The reaction SiH(NMe2)3 → SiH(NMe2)2* + NMe2* (dissociative adsorption) on clean anatase TiO2(101) (1.16 nm² cell) was studied in r²SCAN+rVV10 (remark: charges from the smooth valence density), where its AIM charge of the reacting Ti atom in the transition structure equals 2.30 e, its AIM charge of the reacting O atom in the transition structure equals -1.36 e, its AIM charge of the reacting Si atom in the transition structure equals 2.98 e and its AIM charge of the reacting N atom in the transition structure equals -1.27 e.